[r²SCAN+rVV10] SnS-type monolayer of SiGeSe₂ (Si and Se above, Ge and Se below), polar distortion along zigzag, clamped to the polar-phase lattice constants (remark: not checked against measurements; the gap closes away from the polar form, so it's sensitive to the k-mesh): E − E_polar = 872.02 meV per 4-atom cell
[r²SCAN+rVV10] one-monolayer-thick SnS nanosheet adopting the SnS structure type, at +1% biaxial strain, in a form that is relaxed from a start with the two planes slid opposite ways, and the metals close together between the chalcogens, on the polar form's lattice (remark: not checked against measurements): E − E_polar = 366.41 meV per 4-atom cell